Simulation summary

r2SCAN+rVV10 predicts that the etch step (*O)3Si(OH) + HF(g) + NH3(g) → (*O)2SiF(OH) + *OH + NH3(g) (HF breaking the Si-O back bond, with NH3 as the proton's relay) on amorphous SiO2 with 1.4 free OH per nm² (at the Si that starts bonded to O at 1.62, O at 1.63, O at 1.65 and O at 1.66 Å, whose 1.66 Å bond breaks, 1.45 nm² cell) (remark: one patch of a glass that a learned potential made; one site of one small amorphous model; other bonds change too; the surface is metastable, as it has a lower form) has a product Si-F bond length (new bond) of 1.60 Å and a product O-H bond length (new bond) of 0.96 Å.

r2SCAN+rVV10 gives the etch step F(g) → F (on its neighbour Si), with the surface's C-Si parted (the first reaction of F• near the C-Si back bond of (*Si)3CF) on F-saturated 4H-SiC(0001̄), where each top C atom holds one F (surface area of 0.98 nm² per cell) (remark: on the hexagonally stacked one of this polytype's two terraces) a Si-F distance of the newly formed bond in the product of 1.59 Å.